DFT results

* CoPt2Al4 (space group R-3m): MACE-MPA-0 (machine-learned potential) lowest optical phonon at the zone centre (negative if imaginary) 71.47 cm⁻¹
* W2MoS3Se3 (space group Cm): PET-OMAD-S+D3(BJ) (machine-learned potential) lowest optical phonon at the zone centre (negative if imaginary) 101.0 cm⁻¹
* Pb5SnTe6 (space group C2/m), +0.75% biaxial strain in the (100) plane: GFN1-xTB (tight binding) lowest optical phonon at the zone centre (negative if imaginary) 35.69 cm⁻¹
* Ga1 In1 S1 Se1 (space group No. 186): LDA lowest optical phonon at the zone centre (negative if imaginary) 15.64 cm⁻¹
* Bi1 Mg2 O6 Sb1 (space group No. 148): r²SCAN lowest optical phonon at the zone centre (negative if imaginary) 94.99 cm⁻¹, mean electronic relative permittivity 4.162, long-wavelength refractive index (mean over directions) 2.040, birefringence (extraordinary less ordinary index) 0.185
* Mn2 Pb2 S3 Te1 (space group No. 6): HSE (remark: not the ground state) lowest optical phonon at the zone centre (negative if imaginary) 29.77 cm⁻¹
* Cs1 Ge2 K1 Pd1 (space group No. 187), (10-10) in-plane biaxial strain of +1%: r²SCAN lowest optical phonon at the zone centre (negative if imaginary) 22.77 cm⁻¹
* SiGe (space group Fmmm): GGA-PBEsol lowest optical phonon at the zone centre (negative if imaginary) 102.3 cm⁻¹
* Cd3 Se7 Zn4 (space group No. 146): HSE lowest optical phonon at the zone centre (negative if imaginary) 52.80 cm⁻¹
* β-GaS (space group P63/mmc), +2.4% shear strain between [1-100] and [0001]: HSE06+D3 lowest optical phonon at the zone centre (negative if imaginary) 14.72 cm⁻¹
* ordered Si0.125Ge0.875 (space group No. 115), uniaxial strain ε = -1% along [110]: GGA-PBEsol lowest optical phonon at the zone centre (negative if imaginary) 66.75 cm⁻¹
* Ge1 Sb1 Se3 (space group No. 148), uniaxial strain ε = +1% along [1-100]: LDA lowest optical phonon at the zone centre (negative if imaginary) 43.77 cm⁻¹
* F6 Si1 Sr1 (space group No. 225), constrained to the SrTiF6 lattice: GGA-PBEsol lowest optical phonon at the zone centre (negative if imaginary) 80.52 cm⁻¹, mean electronic relative permittivity 1.743, long-wavelength refractive index (mean over directions) 1.320, birefringence (extraordinary less ordinary index) 0.000
* InAlGe2 (space group P4/mmm), on the lattice of InAlSn2: LDA lowest optical phonon at the zone centre (negative if imaginary) -25.94 cm⁻¹
* Ba1 Ni1 Sb1 Sn1 (space group No. 63): GGA-PBEsol lowest optical phonon at the zone centre (negative if imaginary) 41.91 cm⁻¹
* In1 Zr5 (space group No. 65): PET-OMat-S (machine-learned potential) lowest optical phonon at the zone centre (negative if imaginary) 105.4 cm⁻¹
* As1 Ga2 In2 N3 (space group No. 25): PET-OMAD-S (machine-learned potential) lowest optical phonon at the zone centre (negative if imaginary) 60.91 cm⁻¹
* RbKAu2SeS (space group Amm2), +0.5% biaxial strain in the (001) plane: r²SCAN lowest optical phonon at the zone centre (negative if imaginary) 26.41 cm⁻¹, mean electronic relative permittivity 4.323, long-wavelength refractive index (mean over directions) 2.079
* As3 In5 O2 S1 (space group No. 25), uniaxial strain ε = -1.6% along [100]: r²SCAN lowest optical phonon at the zone centre (negative if imaginary) -28.45 cm⁻¹
* In3GaTe2SeS (space group Cm), +2.25% shear strain between [001] and [010]: r2SCAN+D3(BJ) lowest optical phonon at the zone centre (negative if imaginary) 39.10 cm⁻¹
* O8 Pb1 Sn1 Sr1 Ti2 (space group No. 8): GGA-PBEsol lowest optical phonon at the zone centre (negative if imaginary) 60.64 cm⁻¹, mean electronic relative permittivity 5.087, long-wavelength refractive index (mean over directions) 2.256
* As1 Cu3 Te4 (space group No. 215), at p = 0.5 GPa: HSE lowest optical phonon at the zone centre (negative if imaginary) 45.98 cm⁻¹
* A15 V3Sn (space group Pm-3n), +1% biaxial strain in the (001) plane, other dimensions held: CHGNet 0.3.0 (machine-learned potential) lowest optical phonon at the zone centre (negative if imaginary) 72.84 cm⁻¹
* Li2TlAsBr6 (space group R-3): r²SCAN lowest optical phonon at the zone centre (negative if imaginary) 30.61 cm⁻¹, mean electronic relative permittivity 4.128, long-wavelength refractive index (mean over directions) 2.032